DFT results

At the MACE-MPA-0 (machine-learned potential) level, HfSiC2 [P6_3mc, #186] (remark: doubtful: it relaxed to a cell whose proportions differ from the given one's by over 8%) shows a volume per atom of 13 Å³/atom.
According to PBEsol, RuNiCo2 [P4/mmm] has a theoretical bandgap energy of 0.0 eV.